Calculations on Cu2FeGeTe4 (I-42m) with r2SCAN+rVV10 yield a formation enthalpy of -0.1 eV per atom.
Calculations on EuZr(AsO4)2 (C2/m) with r²SCAN yield a formation enthalpy of -2.3 eV per atom.
With r2SCAN+rVV10, we obtain for PmY2In3Te6 (C2/m) a formation enthalpy of -1.1 eV per atom.
With r²SCAN, we obtain for MgHfZrIn (P4/nmm) a formation enthalpy of -0.2 eV per atom.